Calculated properties

SrZn$_2$P$_2$ [P$\bar{3}$m1, #164], temperature: 300
functional: HSE06
component of the lattice thermal conductivity tensor along c at room temperature (DFT-HSE06, BTE): 6.08 W/m·K

delafossite copper(I) aluminate [R$\bar{3}$m, #166], temperature: 300
functional: HSE06
component of the lattice thermal conductivity tensor along c at room temperature (DFT-HSE06, BTE): 76.34 W/m·K
experiment: thermal conductivity 3.5 W/(m K) (delafossite, 298 K, bulk material)

Ca$_5$Si$_2$N$_6$ [C2/m, #12], temperature: 300
functional: HSE06
component of the lattice thermal conductivity tensor along c at room temperature (DFT-HSE06, BTE): 1.87 W/m·K

Ti$_2$SnO$_6$ [P$\bar{3}$1m, #162], temperature: 300
functional: HSE06
component of the lattice thermal conductivity tensor along c at room temperature (DFT-HSE06, BTE): 7.16 W/m·K

HfTa2ON4 [Cmcm], temperature: 300, grain: 20
functional: HSE06
component of the lattice thermal conductivity tensor along c at room temperature (DFT-HSE06, BTE): 7.19 W/m·K

monazite-type praseodymium vanadate, temperature: 300
functional: HSE06
component of the lattice thermal conductivity tensor along c at room temperature (DFT-HSE06, BTE): 2.28 W/m·K

Mo$_2$SiSe$_4$S$_2$ [P$\bar{3}$m1, #164], temperature: 300
functional: HSE06+D3
component of the lattice thermal conductivity tensor along c at room temperature (DFT-HSE06, BTE): 1.60 W/m·K

Be$_6$SiO$_8$ [P$\bar{4}$2m, #111], temperature: 300
functional: HSE06
component of the lattice thermal conductivity tensor along c at room temperature (DFT-HSE06, BTE): 108.79 W/m·K

tricalcium dinitride (Ca$_3$N$_2$) [C2/m, #12], temperature: 300
functional: HSE06
component of the lattice thermal conductivity tensor along c at room temperature (DFT-HSE06, BTE): 2.29 W/m·K

Mg$_2$AlTaO$_6$ [R3, #146], temperature: 300
functional: HSE06
component of the lattice thermal conductivity tensor along c at room temperature (DFT-HSE06, BTE): 6.95 W/m·K

delafossite CuGaO2 [R-3m], temperature: 300
functional: HSE06
component of the lattice thermal conductivity tensor along c at room temperature (DFT-HSE06, BTE): 44.38 W/m·K
HSE06 gain in phonon thermal conductivity at room temperature on removing isotope scattering: 1.7 %

Zn$_3$Si$_2$O$_7$ [C222$_1$, #20], temperature: 300
functional: HSE06
component of the lattice thermal conductivity tensor along c at room temperature (DFT-HSE06, BTE): 13.44 W/m·K

Be2SiO4 [I-42d], temperature: 300
functional: HSE06
component of the lattice thermal conductivity tensor along c at room temperature (DFT-HSE06, BTE): 83.61 W/m·K

Li6TaTe4I3 [R3], temperature: 300
functional: HSE06
component of the lattice thermal conductivity tensor along c at room temperature (DFT-HSE06, BTE): 1.21 W/m·K

Sr$_3$Nb$_3$Mo$_4$S$_{14}$F$_3$ [P$\bar{6}$, #174], temperature: 300
functional: HSE06
component of the lattice thermal conductivity tensor along c at room temperature (DFT-HSE06, BTE): 0.18 W/m·K

RbZnIn2P3 [Ama2], temperature: 300
functional: HSE06
component of the lattice thermal conductivity tensor along c at room temperature (DFT-HSE06, BTE): 1.16 W/m·K